Calculated properties

Crystal & Symmetry & System & Theory & Remark & Result \\
\hline
AgNiO2 & C2/m & (100) surface, 15.6 Å film & PBEsol & - & electronic density of states near the Fermi level (within about 0.2 eV) 0.410 states/eV per atom; spin polarisation near the Fermi level 18.56 %; max. atomic spin moment m$_{s}$ 0.577 μ_B \\
Pd$_{3}$NiCu$_{2}$ (110) & P4/mmm & film 6.2 angstroms in thickness & rev-vdW-DF2+SOC & - & electronic density of states near the Fermi level (within about 0.2 eV) 0.986 states/eV per atom; max. atomic spin moment m$_{s}$ 0.953 μ_B; highest atom-resolved orbital moment m$_{L}$ in absolute value 0.158 μ_B \\
Ni$_{2}$InSn$_{2}$ (100) & Pmmn & film 4.4 angstroms in thickness & r2SCAN+rVV10 & - & electronic density of states near the Fermi level (within about 0.2 eV) 0.619 states/eV per atom \\
NiCu2Al3 & P4/mmm & (101) surface, 11.2 Å film & HSE03 & - & electronic density of states near the Fermi level (within about 0.2 eV) 0.277 states/eV per atom \\
CoPdSi$_{4}$ (11-20) & R-3m & film 3.9 angstroms in thickness & GAM & - & electronic density of states near the Fermi level (within about 0.2 eV) 0.455 states/eV per atom \\
Sr3BiS4 & I4/mmm & (100) surface, 6.0 Å film & r2SCAN+SOC & - & electronic density of states near the Fermi level (within about 0.2 eV) 0.164 states/eV per atom \\
V$_{5}$Ir (100) & Cmmm & film 8.5 angstroms in thickness & SG4 & - & electronic density of states near the Fermi level (within about 0.2 eV) 0.991 states/eV per atom \\
TiCo$_{2}$Al & - & slab cut parallel to the (100) plane, thickness t ≈ 9 Å (ordered-cell indices), Ga substitution at the outermost Al sites & MS0 & doubtful: the cells may be in different spin or electronic states, so their differences needn't come from the stated change & electronic density of states near the Fermi level (within about 0.2 eV) 0.495 states/eV per atom \\